Simulation summary

| formula | space group | method | result |
|---|---|---|---|
| Y2Ni4PdGa3 | P-4m2 | r2SCAN | orbital-resolved DOS at EF for Y 4d (eV⁻¹ per Y atom) 0.51; orbital-resolved DOS at EF for Ni 3d (eV⁻¹ per Ni atom) 0.44; orbital-resolved DOS at EF for Pd 4d (eV⁻¹ per Pd atom) 0.26; orbital-resolved DOS at EF for Ga 4s (eV⁻¹ per Ga atom) 0.057; orbital-resolved DOS at EF for Ga 4p (eV⁻¹ per Ga atom) 0.37 |
| Ca2AgBi | P4/mmm | r²SCAN+rVV10 | orbital-resolved DOS at EF for Ca 3d (eV⁻¹ per Ca atom) 0.16; orbital-resolved DOS at EF for Ag 4d (eV⁻¹ per Ag atom) 0.015; orbital-resolved DOS at EF for Bi 6s (eV⁻¹ per Bi atom) 0.009; orbital-resolved DOS at EF for Bi 6p (eV⁻¹ per Bi atom) 0.43 |
| YMg4Pt15 | P4/mmm | r2SCAN | orbital-resolved DOS at EF for Y 4d (eV⁻¹ per Y atom) 0.42; orbital-resolved DOS at EF for Pt 5d (eV⁻¹ per Pt atom) 0.90 |
| Cr6NiRh5 | Immm | r2SCAN | orbital-resolved DOS at EF for Cr 3d (eV⁻¹ per Cr atom) 0.95; orbital-resolved DOS at EF for Ni 3d (eV⁻¹ per Ni atom) 0.68; orbital-resolved DOS at EF for Rh 4d (eV⁻¹ per Rh atom) 0.72 |